{"compound": "regular In-O bond near the interface of Al2O3 on In-terminated InP(001)", "system": "0.5 Å into the amorphous Al2O3 from interface 1, the upper cation-terminated (001) face of InP against Al2O3, total charge 0, reaction: In-O + H2 → In-H + H-O", "method": "r2SCAN+rVV10 + transition-state theory with a kT/h prefactor", "remark": "one path at one site in one model; the bonds that change differ from those named; may include a change elsewhere in the stack; not checked against measurements", "log10(k_forward [s⁻¹]), ZPE included, at 125 °C": 10.0, "log10(k_forward [s⁻¹]), ZPE included, at 400 °C": 11.4}
{"compound": "S_1 on Rh(100)", "method": "RPBE", "remark": "the same calculation in r2SCAN+rVV10 missed its lab check on barriers", "lowest hopping diffusion barrier [eV]": 1.012}
{"compound": "polar orthorhombic (Pca21) HfO2 with Ga on 9.38% of the cation sites and V on 9.38% of the cation sites", "system": "stress-free, one quasi-random Hf26Ga3V3O64 cell", "method": "DFT (r2SCAN)", "remark": "not checked against measurements; uncertain, as one strain is very soft", "Hill average of the bulk modulus, KH [GPa]": 80, "modulus of rigidity (Hill average) [GPa]": 47}
{"compound": "hydroxylated monoclinic ZrO2(-111), with 4.5 bridging OH per nm²", "system": "surface Zr atom (bonded to 6 O, and to N of the adsorbate; 1.5 Å below the adsorbate-free surface's top heavy atom) beside the adsorbed product of the step O-Hf(NMe2)3* + H2O → O-Hf(NMe2)2(OH)* + HNMe2 (earlier: Hf(NMe2)4 binds at O-H and loses NMe2 as HNMe2), coverage 0.75 per nm²", "method": "r2SCAN+rVV10", "remark": "the product may have lower forms", "length of the shortest zirconium–oxygen bond [Å]": 2.08, "length of the longest zirconium–oxygen bond [Å]": 2.31, "r(Zr_surf–N_ads) [Å]": 2.44}
{"compound": "a-In–Ga–Zn–O with cation ratio In:Ga:Zn = 1:4:1", "system": "O atom (bonded to 1 In, 1 Ga and 2 Zn; 2.84 Å from the defect) at an O vacancy holding two H (charge 0; as two H on metals; the missing O was bonded to 1 In, 1 Ga and 1 Zn; nearest metals Zn at 2.1 Å, Ga at 2.2 Å, In at 2.6 Å, Ga at 2.8 Å and Zn at 3.1 Å)", "method": "LAK on r2SCAN geometries", "remark": "such values missed their lab check; a learned potential made the glass", "¹⁷O quadrupolar coupling constant C_Q [MHz]": 1.71}
{"compound": "clean (010)-oriented NiSi surface (Pnma convention, b shorter than a and c)", "system": "Cl atom (in Cl3Nb; bonded to Nb, and to Si of the surface; Cl-Nb 2.91 Å, Cl-surface Si 2.13 Å) of reacted NbCl5 (split into Cl3Nb (on Ni and Si), Cl (on Si) and Cl (on Ni and Si)), surface concentration Γ = 0.89 nm⁻²", "method": "r2SCAN on r2SCAN+rVV10 geometries", "remark": "the thin slab distorts; the surface is metastable, as it has a lower form; other products may be lower", "net Bader charge of the chlorine atom in the ground state [e]": -0.72, "Bader charge on Cl in the core-hole state, including the charge of the hole [e]": -0.08, "screening electrons gained by the adsorbate with the core hole (Bader count, which overstates charge transfer)": 0.58}
{"compound": "ferroelectric orthorhombic hafnia", "system": "pair made of a Ta-on-Hf substitution and a Sc-on-Hf substitution, charge -1, spin 1/2, about C1 symmetry, nucleus: Hf with 7 O at 2.01 to 2.25 Å, 3.9 Å from the atom with the most spin", "method": "r2SCAN on HSE06 geometries", "remark": "hardly checked against measurements for such a metal; the electron may be partly the host's own; the isotropic part lacks core polarization", "A_iso(¹⁷⁷Hf) [MHz]": 7.56, "¹⁷⁷Hf anisotropic hyperfine parameter b (A∥ = a + 2b) [MHz]": 0.49}
{"compound": "amorphous oxide of In and Ga in the atomic ratio 1:1", "system": "In atom (bonded to 6 O at 2.12 to 2.28 Å), non-defective cell, melt-quench realization 6", "method": "HSE06 on r2SCAN geometries", "remark": "such values missed their lab check, which had only other elements; a learned potential made the glass", "¹¹⁵In quadrupole coupling C_Q (eQV_zz/h) [MHz]": -162}
{"compound": "Si–N scission of a water-solvated silicon nitride cluster (Si(NHSiH3)2(OH)-NHSiH3) by H3PO4 in combination with the H3O⁺ cation", "system": "explicit solvation by 3 extra waters, 1 molar etchant in preassociated form, associative channel", "method": "ωB97M-V/C-PCM//B3LYP-D4", "remark": "this method missed its lab check", "ΔG(TS3, Si–N cleavage) vs. separated reactants at 25 °C [kJ mol⁻¹]": 12.9, "G(product complex) − G(separated reactants) at 25 °C [kJ mol⁻¹]": -26.9}
{"compound": "amorphous oxide of Ga and Zn in the atomic ratio 5:1", "system": "O atom (neighbours Ga at 1.89 Å (which has 4 O), Ga at 1.91 Å (5 O), Ga at 2.05 Å (5 O); 2.55 Å from the defect) at an O vacancy (charge +2; the missing O was bonded to 3 Ga and 1 Zn; nearest metals Ga at 1.9 Å, Ga at 2.3 Å, Zn at 2.5 Å, Ga at 2.8 Å and Ga at 3.0 Å)", "method": "DFT (r2SCAN)", "remark": "such values missed their lab check; a learned potential made the glass; includes a lasting rearrangement of the glass", "¹⁷O quadrupolar coupling constant C_Q [MHz]": 6.98, "asymmetry parameter of the nuclear quadrupole interaction": 0.74}
{"compound": "elementary step RhCl(CO)2* → RhCl(CO)* + CO* over the Al/Rh termination of RhAl(110) after deposition of 15.8 Al atoms per nm²", "system": "periodic surface cell of 1.01 square nanometres", "method": "harmonic transition-state theory on r2SCAN+rVV10//rev-vdW-DF2", "remark": "the same calculation in rev-vdW-DF2 missed its lab check on clean surfaces' barriers; the barrier may be far too high, as the path may not begin at the reactant's lowest pose; the saddle has no imaginary mode on a rigid slab; the surface itself rearranges; may be too fast, as any rise to the separated fragments isn't counted", "log10 of the reactive sticking probability at 300 °C": 0.0}
{"compound": "amorphous oxide of In and Zn in the atomic ratio 1:3", "system": "Zn atom (bonded to 4 O; 2.13 Å from the defect) at an O vacancy (charge +2; the missing O was bonded to 1 In and 3 Zn; nearest metals Zn at 2.1 Å, Zn at 2.1 Å, In at 2.5 Å, Zn at 2.8 Å and In at 3.3 Å)", "method": "LAK on r2SCAN geometries", "remark": "such values missed their lab check; a learned potential made the glass", "⁶⁷Zn C_Q [MHz]": -20.0}
{"compound": "amorphous oxide of In and Zn in the atomic ratio 1:1", "system": "O atom (bonded to 1 In and 3 Zn; 3.23 Å from the defect) at an O vacancy with one H 4.6 Å away (charge -1; as H on metal; the missing O was bonded to 3 In and 1 Zn; the metals nearest to the vacant site are In at 1.7 Å, In at 2.3 Å, In at 2.5 Å, In at 2.5 Å and Zn at 3.5 Å)", "method": "DFT (r2SCAN)", "remark": "not checked against measurements; a learned potential made the glass; it may ionize in a larger cell; metals trap two of the electrons, and in HSE06 such forms are almost never as stable as charge +1; without the cell's charged background, about 0.2 eV higher per unit of positive charge; with the core hole its sign may differ", "initial-state ΔBE(O 1s) vs. the O mean in the defect-free film [eV]": -0.23, "defect-induced initial-state shift in the O 1s binding energy of the same atom [eV]": 0.10}
{"compound": "a-In–Ga–Zn–O with cation ratio In:Ga:Zn = 10:1:1", "system": "O atom (bonded to 2 In and 1 Ga; 3.41 Å from the defect) at interstitial H (charge +1; as a hydroxyl; nearest metals In at 2.5 Å, In at 2.6 Å, In at 2.6 Å, In at 2.8 Å and In at 3.1 Å)", "method": "LAK on r2SCAN geometries", "remark": "such values missed their lab check; a learned potential made the glass; includes a lasting rearrangement of the glass", "¹⁷O quadrupolar coupling constant C_Q [MHz]": 4.72}
{"compound": "O vacancy near the interface of HfO2/SiO2 on Si(001) (model 2)", "system": "4.6 Å inside the amorphous HfO2 layer from interface 3 (second SiO2/HfO2 boundary), 3 Hf neighbours bonded", "method": "HISS", "remark": "one site in one model; one charge is only metastable; not converged with the cell's size; a lower structure may be missing; the same calculation in HSE06 missed its lab check", "thermodynamic transition level ε(+2/+1) relative to the Si valence band maximum [eV]": 1.69}
{"compound": "amorphous oxide of Ga and Zn in the atomic ratio 1:1", "system": "Ga atom (bonded to 4 O at 1.81 to 1.93 Å), non-defective cell, melt-quench realization 8", "method": "HSE06 on r2SCAN geometries", "remark": "such values missed their lab check; a learned potential made the glass; the sign means little, as η is near 1", "quadrupole interaction constant C_Q of the ⁷¹Ga nucleus [MHz]": 13.3}